First-principles data

Compound  Symmetry  Case  Method  Remark  Result  experimental value
ZrO2  P42/nmc  (100) surface, 10.8 Å film  DFT-PBEsol  -  conduction band minimum below the vacuum level 2.36 eV  ZrO2 (phase not stated): electron affinity 2.5 eV
MgSc  C2/m, #12  -  MACE-MPA-0 (machine-learned potential)  -  heat of formation 0.00 eV per atom  -
Ge2Si  P3m1, #156  Ga-on-Si substitution (site 1 of 2), +4.5% equibiaxial strain in (0001) ∥ cubic {111}, replacing 1 in every 8  DFT (LDA)  doubtful: it includes the strain energy of another functional's geometry  substitutional energy 0.13 eV  -
K2Be2AsP  P-6m2, #187  neutral missing Be atom (next to 3 P), 24 atoms/cell  DFT-PBEsol  -  mean outward relaxation of the nearest neighbours around the defect 0.184 Å; largest atomic shift in the host crystal 0.184 Å  -
Cd2Mg5Zn3Te10  Pm, #6  -  SevenNet-l3i5 (machine-learned potential)  -  modulus of rigidity (Hill average) 13.74 GPa; Hill-averaged Young's modulus 36.55 GPa; highest zone-center phonon frequency of the computed cell 241.1 cm-1; formation energy referenced to the R3m phases of CdZn4Te5 and CdMg4Te5 4.767 meV per atom  -
RuFe2Pd  P4/mmm, #123  -  DFT-PBEsol  not the ground state  atomic volume 13.0 A^3/atom  -
B2 MnPd(110) slab  Pm-3m, #221  13.0 Å thick  DFT-PBEsol  not the ground state  DOS near EF (about ±0.2 eV) 0.503 states/eV per atom; spin polarisation near the Fermi level -36.12 %  -
rutile hafnium dioxide  -  C-on-O substitution, sublattice concentration 1/16  DFT-PBEsol  -  substitutional energy 9.45 eV  -
Li3Al2GaS6  C2, #5  -  r2SCAN+D3(BJ)-ATM  -  average electron effective mass 0.29 m_e  -
As3P(10-11) slab  R-3m, #166  5.4 Å thick  SCAN  -  ionization potential 4.14 eV  -
Sc2AlN3  Immm, #71  -  revPBE  -  calculated band gap Eg 0.56 eV  -
SnSi3(11-20) slab  P3m1, #156  slab thickness 8.1 Å, H-passivated  DFT-PBEsol  doubtful: it includes the strain energy of another functional's geometry  surface formation energy with respect to the bulk and H2 molecules 0.136 J/m2  -
WSiC2  P3m1, #156  -  DFT-PBEsol  -  atomic volume 11.4 A^3/atom  -
yttrium niobate(001) slab  P2/c, #13  7.9 Å thick  DFT-PBEsol  -  conduction band minimum below the vacuum level 3.64 eV  -
Ge2SiC  P-4m2, #115  neutral antisite C on the Si sublattice, 32 atoms per supercell, pure elements as reference  r2SCAN+D3(BJ)  doubtful: it includes the strain energy of another functional's geometry  defect formation energy 0.53 eV  -
Cr3GeN  P-421m  (100) surface, 5.3 Å film  DFT-PBE  doubtful  calculated band gap Eg 0.00 eV  -
InAlP2  P1  Pb substituting for Al (site 4 of 4), 1 in 8  PET-OMat-S+D3(BJ) (machine-learned potential)  -  substitutional energy 2.18 eV  -
BiSbS3  Cm, #8  atomically thin sheet, 1 layer thick  PBE+D4  -  hole eff. mass (directional harmonic avg.) 1.569 m_e  -
D019 WIr3  -  Ta-on-W substitution, sublattice concentration 1/6  DFT-r2SCAN  -  substitutional energy -1.57 eV  -
CsVBr3  P63/mmc, #194  neutral missing Cs atom, 30 atoms per supercell, pure elements as reference  DFT-r2SCAN  not the ground state  defect formation energy 3.05 eV  -
Al4P2NAs  Pm  -  DFT-PBE  -  formation energy referenced to the Amm2 phases of Al4P3As and Al4N3As 109.0 meV per atom  -
Nb2S5  Pmmn, #59  atomically thin sheet, 1 layer thick  vdW-DF2  -  conduction band minimum below the vacuum level 5.72 eV  -
GaAlAsSb  Pmm2, #25  Fe-on-Ga substitution, 12.5% Fe substitution  DFT-PBE  doubtful: the moment doesn't fit the electron count, so bands are partly filled on this k-mesh  calculated gap between the highest occupied and lowest unoccupied levels 0.000 eV  -
AlBNP  P3m1  neutral B-on-P antisite, under -1% of biaxial strain in the (0001) plane (on the ordered crystal's own axes), 36-atom cell  PBE+D3  doubtful  M_tot per cell 0.057 Bohr magnetons  -